DFT results

Compound & Space group & Method & Least direct gap by G0W0 from HSE06 [eV] & Excess of the least direct gap over the band gap by G0W0 from HSE06 [eV] \\
\hline
Al2CS & No. 166 & G0W0@HSE06 & 4.78 & 0.67 \\